* Sr4Mg4GaSn3 [Pm]: LAK (remark: doubtful: it includes the strain energy of another functional's geometry) energy of mixing from SrMgSn and SrMgGa in the Pnma structure 3.730 meV/atom